First-principles data

We ran rev-vdW-DF2 on monolayer H-MoTe2 on a polar monolayer of α-In2Se3 (2×2 on √3×√3 cells, rotated by 30°, the polar layer strained to fit, the polar layer's dipole away from H-MoTe2, which lies on its sixfold side) (remark: not checked against measurements; rough, as the gap is nearly or fully closed) and found that its valence band edge of H-MoTe2 relative to the vacuum below the polar layer is -4.461 eV, its conduction band offset (H-MoTe2's edge minus the polar layer's) is 1.182 eV and its conduction band edge of H-MoTe2 relative to the vacuum below the polar layer is -3.310 eV.